First-principles data

r2SCAN run on Mg₅InSn₂ (Immm) finished: ε2 at 0.5 eV excluding the intraband (Drude) term = 105, ε2 at 0.75 eV excluding the intraband (Drude) term = 76, ε2 at 1 eV excluding the intraband (Drude) term = 45, ε2 at 1.25 eV excluding the intraband (Drude) term = 31, ε2 at 1.5 eV excluding the intraband (Drude) term = 31, ε2 at 2 eV excluding the intraband (Drude) term = 25
r2SCAN run on NbPdP (Pnma) finished: ε2 at 0.5 eV excluding the intraband (Drude) term = 74, ε2 at 0.75 eV excluding the intraband (Drude) term = 48, ε2 at 1 eV excluding the intraband (Drude) term = 35, ε2 at 1.25 eV excluding the intraband (Drude) term = 28, ε2 at 1.5 eV excluding the intraband (Drude) term = 24, ε2 at 2 eV excluding the intraband (Drude) term = 20
r2SCAN run on Y₂Ir₃Cu (R3̄m) finished: ε2 at 3 eV excluding the intraband (Drude) term = 14, ε2 at 5 eV excluding the intraband (Drude) term = 7.2
r2SCAN run on Ba₆In₂N (Fm3̄m) finished: ε2 at 0.5 eV excluding the intraband (Drude) term = 28, ε2 at 0.75 eV excluding the intraband (Drude) term = 12, ε2 at 1 eV excluding the intraband (Drude) term = 14, ε2 at 1.25 eV excluding the intraband (Drude) term = 14, ε2 at 1.5 eV excluding the intraband (Drude) term = 13, ε2 at 2 eV excluding the intraband (Drude) term = 9.4
r2SCAN run on TiPt₁₂Ga₃ (P4/mmm) finished: ε2 at 3 eV excluding the intraband (Drude) term = 21, ε2 at 5 eV excluding the intraband (Drude) term = 6.5
r2SCAN run on Mg₃TaPd₁₂ (P4/mmm) finished: ε2 at 3 eV excluding the intraband (Drude) term = 15, ε2 at 5 eV excluding the intraband (Drude) term = 5.4
r2SCAN run on La₂ZnP₄ (P4̄m2) finished: ε2 at 3 eV excluding the intraband (Drude) term = 10, ε2 at 5 eV excluding the intraband (Drude) term = 8.4
r2SCAN run on HfZr6Ti (Amm2) finished: ε2 at 0.5 eV excluding the intraband (Drude) term = 40, ε2 at 0.75 eV excluding the intraband (Drude) term = 57, ε2 at 1 eV excluding the intraband (Drude) term = 45, ε2 at 1.25 eV excluding the intraband (Drude) term = 41, ε2 at 1.5 eV excluding the intraband (Drude) term = 34, ε2 at 2 eV excluding the intraband (Drude) term = 28
r2SCAN run on Sc₂N (R3̄m) finished: ε2 at 0.5 eV excluding the intraband (Drude) term = 17, ε2 at 0.75 eV excluding the intraband (Drude) term = 20, ε2 at 1 eV excluding the intraband (Drude) term = 14, ε2 at 1.25 eV excluding the intraband (Drude) term = 19, ε2 at 1.5 eV excluding the intraband (Drude) term = 14, ε2 at 2 eV excluding the intraband (Drude) term = 7.5
r2SCAN run on LaScIr4 (F-43m) finished: ε2 at 0.5 eV excluding the intraband (Drude) term = 98, ε2 at 0.75 eV excluding the intraband (Drude) term = 78, ε2 at 1 eV excluding the intraband (Drude) term = 64, ε2 at 1.25 eV excluding the intraband (Drude) term = 50, ε2 at 1.5 eV excluding the intraband (Drude) term = 45, ε2 at 2 eV excluding the intraband (Drude) term = 35
r2SCAN run on Ta2NbGe (Cmcm) finished: ε2 at 3 eV excluding the intraband (Drude) term = 16, ε2 at 5 eV excluding the intraband (Drude) term = 13
r2SCAN run on TaNi₄Ir (F4̄3m) finished: ε2 at 3 eV excluding the intraband (Drude) term = 22, ε2 at 5 eV excluding the intraband (Drude) term = 11